Simulation summary

Crystal & Space group & System & Functional & Volume [Å³ per atom] \\
\hline
Cd5S3Se2 & I-4m2 & -1% uniaxial strain along [001] & Stillinger-Weber (force field) & 25.8 \\